Computed values

At the HSE06@PBE level, ZnSiN2 (R-3m) shows a computed bandgap of 3.61 eV.
According to r2SCAN+D3(BJ), GeHgOSn (R3m) has a density of electronic states g(E) within roughly 0.2 eV on either side of the Fermi level of 0.145 states/eV per atom.
According to GGA-PBEsol, Co2Ni (Cm) (+3% uniaxial strain along [001]) has a net spin moment of 1.30 μB/atom.
At the HSE06 level, BaHfO6SrZr (P4/nmm) shows a computed bandgap of 4.95 eV.